Simulation summary

## AlB2P3 (P3m1), +1.5% uniaxial strain along [0001]
PBEsol+D3(BJ) results
calculated band gap Eg: 0.00 eV

## TlCdFI2 (P2_1/m)
rVV10 results
d_avg (I site to first-shell neighbours): 3.064 Å